Computed values

Formula; System; Method; Remark; Result
amorphous InGaZnO₄ with a low mass density of 5.53 g cm⁻³; In atom (bonded to 5 O at 2.03 to 2.15 Å), defect-free, quenched sample 5; HSE06 on r2SCAN geometries; "such values missed their lab check, which had only other elements; a learned potential made the glass"; quadrupole coupling C_Q of ¹¹⁵In 346 MHz
hydroxylated α-cristobalite SiO₂(101) (single silanols, 4.9 OH/nm²); band of the antisymmetric Zr-Cl stretch of Cl bonded to Zr (one mode per cell) at the reacting site after the step Hf-O-H* + ZrCl4 → Hf-O-ZrCl3* + HCl (earlier: HfCl4 binds at O-H and loses Cl as HCl, then H2O replaces the grafted group's Cl with OH, releasing HCl (three times)), 1.6 nm² cell; rev-vdW-DF2; "such values missed their lab check in r2SCAN+rVV10; the product may have lower forms"; harmonic wavenumber 401 cm-1